[r²SCAN] Hf2TiPd9 (P4/mmm, No. 123): ⟨V_Bader⟩(Hf) = 12.3 Å³, ⟨V_Bader⟩(Ti) = 9.8 Å³, ⟨V_Bader⟩(Pd) = 16.8 Å³